Calculated properties

crystal & case & functional & mean distance from B to 4 O neighbours (for the defect's B) [Å] \\
\hline
wurtzite beryllium monoxide & B on the Be site (BBe), charge state +1, C_3v symmetry & RPBE at r2SCAN's lattice & 1.513 \\